r²SCAN gives an O vacancy holding one H (charge 0; as H on metal; the missing O was bonded to 1 Ga and 3 Zn; nearest metals Zn at 1.7 Å, Zn at 2.0 Å, Ga at 2.2 Å, Zn at 2.3 Å and Ga at 3.3 Å) in amorphous Ga-Zn mixed oxide with a molar Ga-to-Zn ratio of 1:1 (remark: not checked against measurements; a learned potential made the glass; this form is never the stable one in HSE06) a standard deviation of the whole ESR pattern from In, Ga and H hyperfine splittings of 82.0 mT, a standard deviation of the whole ESR pattern from In, Ga and H hyperfine splittings (without the nucleus that adds most) of 0.9 mT and a participation ratio of the spin (as a share of a cell of about 160 atoms) of 0.040.

LAK on r2SCAN geometries predicts that an O vacancy (charge +1; the missing O was bonded to 2 Ga; nearest metals Ga at 1.7 Å, Ga at 1.9 Å, Ga at 3.0 Å, Ga at 3.5 Å and Ga at 3.6 Å) in amorphous Ga2O3 (remark: not checked against measurements; a learned potential made the glass; this form is never the stable one in HSE06) has a standard deviation of the whole ESR pattern from In, Ga and H hyperfine splittings of 120.5 mT, a standard deviation of the whole ESR pattern from In, Ga and H hyperfine splittings (without the nucleus that adds most) of 4.7 mT and a participation ratio of the spin (as a share of a cell of about 180 atoms) of 0.027.

HSE06 on r2SCAN geometries gives an O vacancy (charge +1; the missing O was bonded to 1 In, 1 Ga and 1 Zn; nearest metals Ga at 1.6 Å, Zn at 1.8 Å, In at 2.0 Å, Zn at 3.4 Å and In at 3.4 Å) in melt-quenched amorphous InGaZnO4 (quench rate 3 K/ps) (remark: not checked against measurements; a learned potential made the glass; this form is never the stable one in HSE06) a standard deviation of the whole ESR pattern from In, Ga and H hyperfine splittings of 269.1 mT, a standard deviation of the whole ESR pattern from In, Ga and H hyperfine splittings (without the nucleus that adds most) of 30.2 mT and a participation ratio of the spin (as a share of a cell of about 170 atoms) of 0.050.

HSE06 on r2SCAN geometries gives an O vacancy holding one H (charge 0; as H on metal; the missing O was bonded to 3 Ga; nearest metals Ga at 1.9 Å, Ga at 1.9 Å, Ga at 2.5 Å, Ga at 3.3 Å and Ga at 3.3 Å) in In-Ga-Zn oxide (amorphous, 1:3:2 metal atomic ratio) (remark: not checked against measurements; a learned potential made the glass; this form is never the stable one in HSE06) a standard deviation of the whole ESR pattern from In, Ga and H hyperfine splittings of 71.8 mT, a standard deviation of the whole ESR pattern from In, Ga and H hyperfine splittings (without the nucleus that adds most) of 5.9 mT and a participation ratio of the spin (as a share of a cell of about 170 atoms) of 0.036.

r²SCAN gives an O vacancy (charge +1; the missing O was bonded to 1 Ga and 2 Zn; nearest metals Zn at 1.8 Å, Ga at 1.8 Å, Ga at 2.8 Å, Zn at 2.9 Å and Zn at 3.4 Å) in In-Ga-Zn oxide (amorphous, 1:3:6 metal atomic ratio) (remark: not checked against measurements; a learned potential made the glass; it may ionize in a larger cell; this form is never the stable one in HSE06) a standard deviation of the whole ESR pattern from In, Ga and H hyperfine splittings of 36.3 mT, a standard deviation of the whole ESR pattern from In, Ga and H hyperfine splittings (without the nucleus that adds most) of 15.5 mT and a participation ratio of the spin (as a share of a cell of about 150 atoms) of 0.073.

LAK on r2SCAN geometries predicts that an O vacancy (charge +1; the missing O was bonded to 3 Ga; nearest metals Ga at 1.7 Å, Ga at 1.9 Å, Ga at 2.6 Å, Ga at 3.4 Å and Zn at 3.4 Å) in In-Ga-Zn oxide (amorphous, 1:2:1 metal atomic ratio) (remark: not checked against measurements; a learned potential made the glass; this form is never the stable one in HSE06) has a standard deviation of the whole ESR pattern from In, Ga and H hyperfine splittings of 60.7 mT, a standard deviation of the whole ESR pattern from In, Ga and H hyperfine splittings (without the nucleus that adds most) of 39.6 mT and a participation ratio of the spin (as a share of a cell of about 170 atoms) of 0.049.

LAK on r2SCAN geometries predicts that an O vacancy holding one H (charge 0; as H on metal; the missing O was bonded to 3 Ga; nearest metals Ga at 1.7 Å, Ga at 1.8 Å, Ga at 2.2 Å, Ga at 3.4 Å and Ga at 3.5 Å) in amorphous In-Ga mixed oxide with a molar In-to-Ga ratio of 1:5 (remark: not checked against measurements; a learned potential made the glass; it may ionize in a larger cell; this form is never the stable one in HSE06) has a standard deviation of the whole ESR pattern from In, Ga and H hyperfine splittings of 339.4 mT, a standard deviation of the whole ESR pattern from In, Ga and H hyperfine splittings (without the nucleus that adds most) of 34.6 mT and a participation ratio of the spin (as a share of a cell of about 180 atoms) of 0.045.

LAK on r2SCAN geometries gives an O vacancy (charge +1; the missing O was bonded to 1 In and 2 Ga; nearest metals Ga at 1.8 Å, In at 1.9 Å, Ga at 2.9 Å, In at 3.0 Å and Zn at 3.3 Å) in In-Ga-Zn oxide (amorphous, 4:2:3 metal atomic ratio) (remark: not checked against measurements; a learned potential made the glass; this form is never the stable one in HSE06) a standard deviation of the whole ESR pattern from In, Ga and H hyperfine splittings of 280.8 mT, a standard deviation of the whole ESR pattern from In, Ga and H hyperfine splittings (without the nucleus that adds most) of 27.3 mT and a participation ratio of the spin (as a share of a cell of about 170 atoms) of 0.051.

LAK on r2SCAN geometries gives an O vacancy holding one H (charge 0; as H on metal; the missing O was bonded to 3 In and 1 Ga; nearest metals Ga at 1.8 Å, In at 2.4 Å, In at 2.5 Å, In at 2.6 Å and Ga at 3.4 Å) in amorphous In-Ga-Zn oxide (In:Ga:Zn = 2:1:2) (remark: not checked against measurements; a learned potential made the glass; it may ionize in a larger cell; this form is never the stable one in HSE06) a standard deviation of the whole ESR pattern from In, Ga and H hyperfine splittings of 156.3 mT, a standard deviation of the whole ESR pattern from In, Ga and H hyperfine splittings (without the nucleus that adds most) of 19.0 mT and a participation ratio of the spin (as a share of a cell of about 160 atoms) of 0.023.

LAK on r2SCAN geometries predicts that an O vacancy (charge +1; the missing O was bonded to 1 In and 2 Zn; nearest metals Zn at 2.0 Å, Zn at 2.3 Å, In at 2.3 Å, Ga at 3.3 Å and Ga at 3.5 Å) in In-Ga-Zn oxide (amorphous, 1:1:2 metal atomic ratio) (remark: not checked against measurements; a learned potential made the glass; it may ionize in a larger cell; this form is never the stable one in HSE06) has a standard deviation of the whole ESR pattern from In, Ga and H hyperfine splittings of 235.0 mT, a standard deviation of the whole ESR pattern from In, Ga and H hyperfine splittings (without the nucleus that adds most) of 28.4 mT and a participation ratio of the spin (as a share of a cell of about 160 atoms) of 0.093.

LAK on r2SCAN geometries predicts that an O vacancy (charge +1; the missing O was bonded to 3 Ga; nearest metals Ga at 1.7 Å, Ga at 2.1 Å, Ga at 2.4 Å, Ga at 3.4 Å and In at 3.6 Å) in In-Ga-Zn oxide (amorphous, 1:4:1 metal atomic ratio) (remark: not checked against measurements; a learned potential made the glass; this form is never the stable one in HSE06) has a standard deviation of the whole ESR pattern from In, Ga and H hyperfine splittings of 53.5 mT, a standard deviation of the whole ESR pattern from In, Ga and H hyperfine splittings (without the nucleus that adds most) of 34.2 mT and a participation ratio of the spin (as a share of a cell of about 170 atoms) of 0.050.